low-density a-InGaZnO4 (ρ = 5.24 g/cm³), O atom (bonded to 1 Ga and 2 Zn; 3.68 Å from the defect) at an O vacancy (charge 0; the missing O was bonded to 2 In and 2 Zn; nearest metals In at 1.8 Å, In at 2.2 Å, Zn at 2.5 Å and Zn at 2.6 Å) by r2SCAN (remark: not checked against measurements; a learned potential made the glass; with the core hole its sign may differ) => initial-state O 1s binding-energy shift (relative to its element's mean in the defect-free film) 0.03 eV, initial-state O 1s binding-energy shift (relative to the same atom without the defect) -0.16 eV